RPBE ΔSCF on r2SCAN+rVV10 geometries gives a surface W atom (bonded to 10 W, and to Si of the adsorbate; level with the adsorbate-free surface's top heavy atom) beside the adsorbed product of the step SiH3* → SiH2* + H* (earlier: SiH4 dissociates at its bond to H) on bare W(110) (coverage 0.88 per nm²) (remark: its lab check passed, but had no case like this; the product may have lower forms) an EB(W 4f7/2) (EF = 0, calibrated to one experimental line) of 31.23 eV and a W 4f7/2 core-level shift with respect to the substrate line of -0.16 eV.